First-principles data

Mg2Pd2Ga3 (C2/m, #12) by DFT-PBEsol => Debye temperature (elastic) 336.9 K
Mg4SeSTe2 (I-4, #82) by hybrid DFT (HSE06) => Debye temperature (elastic) 239.8 K